First-principles data

Mg3ZnCd4S8 (space group Pm, no. 6) was studied in r2SCAN (remark: doubtful: it includes the strain energy of another functional's geometry), where its formation energy equals -1.12 eV per atom.